- W(110), with half a layer of O in threefold hollows (2×1), surface W atom (bonded to O and 10 W, and to O and Mo of the adsorbate; 1.2 Å below the adsorbate-free surface's top heavy atom) beside reacted MoO2Cl2 (split into ClMoO2 (on W) and Cl (on W)), coverage 0.88 per nm²: PBEsol ΔSCF on r²SCAN+rVV10 geometries (remark: its lab check passed, but had no case like this; other products may be lower) W 4f7/2 binding energy (referenced to the Fermi level, calibrated to one measured line) 31.48 eV, E$_{B}$(W 4f7/2) − E$_{B}$(substrate W 4f7/2) 0.08 eV